DFT results

O_i in a-In-Ga-Zn-O (In:Ga:Zn = 1:2:1) was studied in hybrid DFT (HSE06) (remark: a learned potential made the glass; not checked against measurements; it may sooner change its charge at some sites; a lower hop is often missed), where its standard deviation over sites of the lowest single-hop barrier (charge -2, the spare oxide ion moves on) equals 0.33 eV.
Within RPBE//rev-vdW-DF2, RuOF4* → RuOF3* + F* on Ru(0001) precovered with 15.7 Zn/nm² (in-plane cell area 1.02 nm²) (remark: an adsorbed state may be short-lived; the barrier may be far too high, as the path may not begin at the reactant's lowest pose) is found to have an activation barrier from the adsorbed reactant of 0.95 eV.
Li on Zn's site next to Sn on In's site in InGaZnO4 (P2/m) (with its cations ordered, on the In site with 6 O neighbours at a mean 2.19 Å, net spin 1 μB at charge +1 and 0 μB at charge 0, in a metastable form at charge +1) was studied in HISS + one-dimensional multiphonon theory with HSE06 coupling (remark: the pair isn't bound at some charges; from an extrapolated curve; such values missed their lab check badly, and real capture can be far faster), where its direct multiphonon capture cross-section at 300 K (hole capture at charge 0) equals 4.3e-15 cm².
A Br(O) center in rhombohedral lanthanum aluminium oxide (at the chemical-potential limit giving the lowest formation energy, Δμ(Br) = -2.8 eV, Δμ(O) = -5.45 eV (elemental references)) was studied in r²SCAN with HSE06 band edges + a hydrogenic model with r²SCAN's band mass (remark: not converged with the cell's size; not checked against measurements), where its formation energy with Fermi level at valence band top (charge 0) equals 6.84 eV.
C40 TaSi2(0001) / N-terminated rock-salt TiN(111), 7 atomic planes thick / C40 TaSi2(0001) (bottom-to-top order, 3:7:3 commensurate interface supercell (surface cells per layer), max. strain 3%, layer-to-layer twist of close-packed rows 17°, then 17°) was studied in DFT-PBEsol (remark: the same calculation in r2SCAN missed its lab check; an idealized interface), where its work of adhesion (between the lower TaSi2 and the TiN) equals 3.41 J/m².
an intermediate of the gas-phase ligand exchange AlH(CH3CH(CH3)O)(CH3) + BH3 → AlH2(CH3CH(CH3)O) + BH2CH3 (singlet, with both the old and the new bonds) was studied in PW6B95-D3(BJ)//ωB97X-D3(BJ) (remark: not checked against measurements), where its enthalpy at 298 K relative to the separated reactants equals -131.5 kJ/mol.
A C atom (bonded to H and 2 C, and to Ti of the surface) of intact adsorbed MgCp2 on bare TiN(100) (coverage 0.86 per nm²) was studied in r²SCAN ΔSCF on r²SCAN+rVV10 geometries (remark: not checked against measurements; partly dissociated, with a bond stretched by over 18%), where its core-level C 1s binding-energy shift (relative to C bonded to H, 2 C and Mg in gaseous MgCp2, after adding the adsorbate-free surface's work function) equals -2.41 eV, its initial-state part of the C 1s shift (relative to C bonded to H, 2 C and Mg in gaseous MgCp2, after adding the adsorbate-free surface's work function) equals -0.31 eV and its final-state (screening) part of the C 1s shift (relative to C bonded to H, 2 C and Mg in gaseous MgCp2, after adding the adsorbate-free surface's work function) equals -2.10 eV.
An O atom (bonded to 3 Ga and 1 Zn; 2.35 Å from the defect) at interstitial H (charge -1; as H on metal; nearest metals In at 1.8 Å, Ga at 2.2 Å, Ga at 2.5 Å, Ga at 2.7 Å and In at 2.8 Å) in amorphous mixed oxide of indium, gallium and zinc in the atomic proportions 1:4:1 was studied in DFT (r2SCAN) (remark: such values missed their lab check; a learned potential made the glass; usually not the lowest form at this charge; includes a lasting rearrangement of the glass), where its quadrupole coupling C_Q of ¹⁷O equals -4.04 MHz and its field-gradient asymmetry η equals 0.66.
Within RPBE, Cl diffusion along the coincidence interface of Mo(110) with N-terminated wurtzite AlN(000-1) (matched at 6:5 surface cells, rotated by 19.5°, AlN strained by 1.4% and -0.6%) (remark: the same calculation in r2SCAN missed its lab check; an idealized interface) is found to have an energy of the substitutional Cl above the most stable state of Cl there of 0.05 eV and an energy of the pair of substitutional Cl and a vacancy on Mo sites above the most stable state of Cl there of 0.00 eV.
the Si-O bond-breaking step in wet etching of Ti silicate by aqueous OH⁻ (cluster model Si(OH)3-OTi(OH)3) (associative attack at 1 molar etchant, with 3 more water molecules included explicitly) was studied in PBE0-D3(BJ)/SMD//B3LYP-D4 (remark: this method missed its lab check; includes the metal's uptake of water; the metal may hold too few waters; forms with a further bridge, which can be much lower, were left out), where its Gibbs energy of the first transition state relative to the separated reactants (Si-O forms and H transfer, 25 °C) equals 11.1 kJ/mol.
Within r²SCAN on HSE06 geometries, the N(O)-La(Hf) complex in hafnium zirconate (HfZrO4) (Pc) (polar orthorhombic phase, Hf and Zr in alternate (001) planes, charge +1, spin 1/2, on the O site with 2 Hf and 2 Zr at a mean 2.19 Å, about C1 symmetry, nucleus: O with 2 Hf at 2.03 to 2.21 Å and 1 Zr at 2.13 Å, 2.64 Å from the atom with the most spin) (remark: this charge is never the stable one; in a test radical the isotropic part was over 25% off the all-electron value) is found to have an isotropic ¹⁷O hyperfine coupling a of -8.07 MHz and an axial ¹⁷O hyperfine coupling b (A∥ = a + 2b) of -5.42 MHz.
Si–O bond cleavage in Si(OSiH3)3-OH (SiO2 cluster model) by HF with H3PO4 in aqueous solution (1 M pre-complexed etchant, +3 explicit H2O, associative route) was studied in ωB97M-V/SMD//B3LYP-D4 (remark: this method missed its lab check), where its Gibbs energy of the first intermediate relative to the separated reactants (adduct, 25 °C) equals 41.9 kJ/mol.
An ordered monolayer of the amine C12H27N (R-NH2 → RNH2*, R = dodecyl) on bare rutile SnO2(110) (3.11 molecules per nm², 2 per cell) was studied in optB88-vdW on rev-vdW-DF2 geometries (remark: this kind of calculation missed its lab check; sensitive to the slab's thickness; such changes were mostly too negative), where its change in work function on coating (the step in the vacuum level, with no band bending) equals -2.45 eV.
N on Si's site near the interface of SiO2 on Si0.75Ge0.25(001) strained to Si (d_int = 3.8 Å (in Si0.75Ge0.25, from interface #1)) was studied in HISS (remark: one site in one model; shallow levels aren't counted), where its stable charge with the Fermi level at the VBM of Si0.75Ge0.25 equals 0.00 e and its stable charge with the Fermi level at the CBM of Si0.75Ge0.25 equals -1 e.
the gas-phase protolysis W((CH3)3CN)2(N(CH3)2)2 + HI → W((CH3)3CN)2(N(CH3)2)I + HN(CH3)2 was studied in collision theory for hard spheres 5 Å across (remark: not checked against measurements; no saddle was found, and the real rate may be far lower), where its log10 of an upper bound on the rate constant in cm³ molecule⁻¹ s⁻¹ (100 °C, high-pressure limit) equals -9.7, its log10 of an upper bound on the rate constant in cm³ molecule⁻¹ s⁻¹ (200 °C, high-pressure limit) equals -9.6, its log10 of an upper bound on the rate constant in cm³ molecule⁻¹ s⁻¹ (300 °C, high-pressure limit) equals -9.6 and its log10 of an upper bound on the rate constant in cm³ molecule⁻¹ s⁻¹ (400 °C, high-pressure limit) equals -9.5.
One He atom in glassy MgAl2O4 was studied in r²SCAN+rVV10 (remark: not checked against measurements; a learned potential made the glass), where its solution energy at the lowest site (from the free gas, negative if bound, median over 5 cells) equals 0.18 eV and its solution energy at the lowest site with zero-point energy (from the free gas, negative if bound, median over 5 cells) equals 0.23 eV.